Simulation summary

r2SCAN meta-GGA predicts that La₄ScSbSe₂ (No. 10) has a formation energy per atom of -1.24 eV per atom.
MS-PBEl predicts that CrAg₅ (No. 65) (remark: doubtful: it includes the strain energy of another functional's geometry) has a formation energy per atom of 0.12 eV per atom.